Formula  Space group  Case  Functional  Remark  Result
the first intermediate in the aqueous cleavage of the Si-Ge bond of Si(GeH3)F2-GeH3 (a cluster model of SiGe) by HF  -  3 further explicit waters, etchant at 1 mol/L, associative path; at this point: adduct  B3LYP-D4/C-PCM  -  Si–Ge(leaving group) distance 2.400 Å
amorphous SiO2 with 4.1 OH/nm²  -  reaction O-H* + Si2Cl6 → O-Si(SiCl3)Cl2* + HCl, 1.45 nm² surface unit cell  rev-vdW-DF2//r²SCAN+rVV10  not checked against measurements; one patch of a glass that a learned potential made; the slab has a lower form  ΔE_rxn (separated reactants → adsorbed products) -0.86 eV; reaction energy from the separated reactants to the separated products -0.49 eV; product desorption energy 0.37 eV
solid Al(tmeda)H3  -  structural motif: chains, space group: P21/c, formula units per primitive cell: 4  r²SCAN+rVV10//rev-vdW-DF2  the same calculation in rev-vdW-DF2 missed its lab check on differences between like compounds; melting and decomposition are ignored  vapour pressure at 25 °C expressed as log₁₀(p/Pa) -4.1; vapour pressure at 75 °C expressed as log₁₀(p/Pa) -1.1; vapour pressure at 125 °C expressed as log₁₀(p/Pa) 1.1; vapour pressure at 175 °C expressed as log₁₀(p/Pa) 2.8; T_subl at p_sat = 1 Torr 426 K
amorphous Al2O3 with 7.2 OH/nm²  -  reaction [C3H7O]* + MoO2Cl2 → Cl* + [C3H7O]MoO2Cl at a full inhibitor layer of isopropanol (bound by iPrOH + OH* → C3H7O* + H2O; 3.6 per nm²), less one molecule per cell,, 1.11 nm² surface unit cell  r²SCAN+rVV10  not checked against measurements; an unconfirmed saddle; one patch of a glass that a learned potential made; the slab has a lower form  ΔE_TS (vs. separated reactants) -0.41 eV; E_TS − E_IS, with the adsorbed state as initial state (IS) 0.85 eV
reaction N(OH)(g) → N(g) + OH(g)  -  -  B2GP-PLYP-D3(BJ)//ωB97X-D3(BJ)  not checked against measurements  bond dissociation energy at 0 K 2.98 eV
the aqueous cleavage of the Si-N bond of SiF3-N(SiH3)2 (a cluster model of silicon nitride) by NH2OH (by its O)  -  3 further explicit waters, etchant at 1 mol/L, an alternative to the lowest path found, associative path  PBE0-D3(BJ)/SMD//B3LYP-D4  this method missed its lab check; ωB97M-V's Si-N barriers are far below those from measured etch rates  overall free-energy barrier ΔG‡ (25 °C, largest climb from the reactants or any earlier minimum) 62.4 kJ mol⁻¹
oxygen vacancy close to the interface between amorphous Al2O3 and (-201) β-Ga2O3  -  3.1 Å into the amorphous Al2O3 from interface 1, total charge +1, reaction: H in the O vacancy → the vacancy + H on a nearby anion  HSE  one path at one site in one model; the reactants have a lower arrangement; not checked against measurements  energy barrier from the initial state to the transition state 2.83 eV; ΔE_rxn 2.64 eV
columbium  -  migration of the Mn_Nb–V_Nb pair, path: the lowest for long-range travel  GGA-PBEsol  an unconfirmed saddle  barrier height for migration 1.40 eV
a-Si3N4 slab terminated by NH2 (4.3 nm⁻²) and NH (4.3 nm⁻²)  -  reaction [C2H3O2]* + WF6 → F* + [C2H3O2]WF5 at a full inhibitor layer of acetic acid (bound by AcOH + NH2* → C2H3O2* + NH3; 4.3 per nm²), less one molecule per cell,, 1.16 nm² surface unit cell  rev-vdW-DF2//r²SCAN+rVV10  not checked against measurements; its edge-sharing tetrahedra may be unusually reactive; one patch of a glass that a learned potential made; the by-product is still bonded; the slab has a lower form  reaction energy from separated reactants to an intermediate with the byproduct still bound -0.66 eV
the aqueous cleavage of the Si-Br bond of SiH2(SiH3)-Br (a cluster model of silicon after a halogen's etch) by acid hydrolysis with H3O⁺  -  3 further explicit waters, etchant at 1 mol/L, associative path  r²SCAN-D4/SMD//B3LYP-D4  this method missed its lab check; the change with temperature is unreliable; rough, as its top isn't a saddle; probably too high, as the hydronium must stay beside the bond  log10 k (Eyring, per bond, k in s⁻¹, 80 °C, 1 M etchant) 3.3; log10 k (Eyring, per bond, k in s⁻¹, 160 °C, 1 M etchant) 3.5
4-layer WSe2 slab with the stacking sequence AbA BcB CbC BcB  -  sites labeled bottom to top, uppercase for anions and lowercase for cations  DFT-LDA  not checked against measurements  Δz between the facing atomic planes of layers 1 and 2 (bottom layer = 1) 3.082 Å; Δz between the facing atomic planes of layers 2 and 3 (bottom layer = 1) 3.073 Å; Δz between the facing atomic planes of layers 3 and 4 (bottom layer = 1) 3.067 Å
ZrO2  P42/nmc  N on O's site, in the growth that favours it most, with chemical potentials relative to the elements of -1.03 eV for N and -4.07 eV for O  r²SCAN with HSE06 band edges  not checked against measurements  E_f(q = +4, E_F = E_VBM) -6.16 eV; E_f(q = +2, E_F = E_VBM) -2.54 eV; E_f(q = +1, E_F = E_VBM) -0.28 eV; E_f(q = 0, E_F = E_VBM) 2.73 eV; E_f(q = -1, E_F = E_VBM) 4.36 eV; formation energy ΔE_f with the Fermi level at the center of the bandgap 1.51 eV
reduced-density amorphous InGaZnO4 (ρ = 4.75 g cm⁻³)  -  Zn atom (neighbours O at 1.89, 1.91, 2.04 and 2.12 Å; nearest metal Ga at 3.05 Å; 2.32 Å from the defect) at interstitial H (charge +1; as a hydroxyl; nearest metals Zn at 2.3 Å, Zn at 2.4 Å, In at 2.6 Å, Zn at 2.7 Å and Ga at 2.9 Å)  r²SCAN ΔSCF  not checked against measurements; a learned potential made the glass; without the cell's charged background, about 0.2 eV higher per unit of positive charge  XPS chemical shift ΔE_b of the Zn 2p level relative to its mean in the defect-free film 0.12 eV
Cp2MoH2/purge/O2/purge sequence for thermal ALD of Mo on Mo(110)  -  doses: 10 Pa for 2 s then 100 Pa for 10 s, with 5 s purges  a mean-field microkinetic model on optB88-vdW//rev-vdW-DF2 (worse than guessing on published processes)  this model missed its lab check; the model has no sink for the precursor's carbon, so any that stays limits growth; no sign that the precursor is stable; saturation is unsure, as dense layers rebuild the surface  maximum deposition temperature within the ALD window, scanned from 50 to 400 °C 400 °C
vacuum-separated Hf0.5Zr0.5O2 (100) slab containing 6 cation planes and constructed from the non-centrosymmetric orthorhombic structure (space group Pca2_1)  -  each surface takes up 2 O as peroxide per 26 Å² cell, polar direction c, Hf and Zr ordered in alternate layers  r²SCAN+rVV10  not checked against measurements  surface stress σ_s parallel to the 5.04 Å side of the cell (+ tensile, − compressive) -1.41 N/m; surface stress component perpendicular to the 5.04 Å axis (positive in tension) -1.66 N/m; magnitude of the surface shear stress along the 5.04 Å cell edge 2.75 N/m
Si3Ge (P-4m2) with Sb on 2.08% of the Si sites (7.5×10²⁰ cm⁻³)  -  ordered alloy, periodic array of neutral dopants, site beside 2 Si and 2 Ge, at the undoped r2SCAN lattice, site symmetry mm2, no spin-orbit coupling  TASK on r²SCAN geometries  not checked against measurements; another form is close in energy, and other methods may prefer it  doped-to-undoped band velocity ratio at the Fermi surface, corrected for supercell band folding 1; Fermi-surface spectral weight of the unfolded band 97 %; site-projected band weight on Sb (Fermi surface) 5.0 %; fraction of the band on the replaced host atom prior to doping, at the Fermi surface 1.5 %
amorphous In-Zn oxide (In:Zn = 1:5)  -  O atom (bonded to 4 Zn; 3.00 Å from the defect) at an O vacancy (charge +2; the missing O was bonded to 4 Zn; nearest metals Zn at 2.0 Å, Zn at 2.4 Å, Zn at 2.4 Å, Zn at 2.5 Å and Zn at 3.2 Å)  LAK on r²SCAN geometries  such values missed their lab check; a learned potential made the glass; includes a lasting rearrangement of the glass; the sign means little, as η is near 1  ¹⁷O quadrupole coupling constant (C_Q) 2.27 MHz
the aqueous cleavage of the Si-Si bond of SiF-Si at a corner of a ten-atom cage cut from silicon and capped with H, as on a (111) face (a cluster model of silicon) by F⁻  -  3 further explicit waters, etchant at 1 mol/L, associative path  ωB97M-V/SMD//B3LYP-D4  this method missed its lab check; rough, as its top isn't a saddle; B3LYP-D4 and ωB97M-V disagree, so the saddle may be misplaced  gas-phase electronic energy term in the Gibbs free energy barrier ΔG‡ at 25 °C -85.8 kJ mol⁻¹; implicit solvation term in ΔG‡ (25 °C) 96.7 kJ mol⁻¹; ZPE contribution to ΔG‡ at 25 °C 3.0 kJ mol⁻¹; thermal correction to ΔH‡ at 25 °C (ZPE not included) 0.6 kJ mol⁻¹; -TΔS term in the Gibbs free energy barrier at 25 °C 55.3 kJ mol⁻¹
β-Ga2O3  C2/m  N on O's site, on the O site with 3 Ga neighbours at a mean 1.87 Å, net spin 1 μB at charge 0 and 0 μB at charge -1, in a metastable form at charge -1  DD-r²SCAN  -  generalized coordinate change ΔQ, charge states 0/-1 1.99 amu^½ Å; maximum ionic displacement between the 0 and -1 charge states 0.18 Å
substitutional defect Cr_Zr in an unsupported 1T-ZrS2 sheet one monolayer thick  -  -  r²SCAN+rVV10 + spin-orbit coupling  such values missed their lab check  (2+/+) level relative to the valence band maximum -0.37 eV; (2+/+) level's depth below the conduction band minimum 1.86 eV; (+2/+1) charge transition level relative to the vacuum level -7.13 eV; (+/-) level relative to the valence band maximum 0.05 eV; (+/-) level's depth below the conduction band minimum 1.45 eV; (+1/-1) charge transition level relative to the vacuum level -6.71 eV
gaseous ReI5  -  name: rhenium pentaiodide  ωB97X-D3(BJ)  -  minimum center–ligand bond length r(Re–I) 2.528 Å; maximum Re–I distance (central atom to ligand) 2.601 Å; θ_min(I–Re–I) 90 degrees; largest ∠I–Re–I 180 degrees
amorphous HfO2 film on amorphous Al2O3  -  model's 3 O atoms bonded to two Al in the amorphous Al2O3 in a stack  PBEsol on HSE06 geometries  atoms' shifts narrowly missed their lab check; one small model of the interface; the band offset between the layers probably has the wrong sign  ⟨ΔE_B⟩ of O 1s (initial state, zero at the mean line inside the amorphous HfO2) -0.78 eV; lowest value of the initial-state O 1s core-level shift (CLS) with the mean line inside the a-HfO2 layer taken as zero -1.00 eV; O 1s ΔBE_max (initial state, vs. a-HfO2 interior mean) -0.49 eV
the gas-phase reaction Cd(NEtMe)2 → Cd(NEtMe) + NEtMe  -  -  PBE0-D3(BJ)  -  R(Cd-N_LG) in the reactant, LG = leaving group 2.000 Å; total Mayer-Wiberg bond order to the leaving ligand 0.52; reciprocal of the compliance constant of the bond that breaks 245 N/m; Bader charge of the leaving ligand in the reactant -0.50 e; D_e to unrelaxed fragments 231 kJ mol⁻¹
boron nitride  F-43m, no. 216  [110] tensile deformation with full transverse and shear relaxation  r²SCAN  -  lowest phonon frequency at 10% tensile strain (small-supercell wavevectors, translational modes excluded, negative if imaginary) 15.24 THz; lowest phonon frequency at 12.5% tensile strain (small-supercell wavevectors, translational modes excluded, negative if imaginary) 14.37 THz